Simulation summary

1. VCu2 in No. 191: v2-sregTM density of states within about 0.2 eV of the Fermi energy 0.390 states/eV per atom, mean carrier speed at the Fermi energy 3.714 10⁵ m/s